## orthorhombic AlAs$_{2}$K$_{2}$Na [Ibam]
PET-OMat-S (machine-learned potential) results
Voigt–Reuss–Hill shear modulus: 14.32 GPa
aggregate Young's modulus Y (VRH): 35.06 GPa
Poisson's ratio (Voigt–Reuss–Hill average): 0.224
speed of sound (longitudinal, polycrystalline): 3.828 km/s
polycrystalline transverse sound velocity: 2.283 km/s
θ$_{D}$ from the mean sound velocity: 247.8 K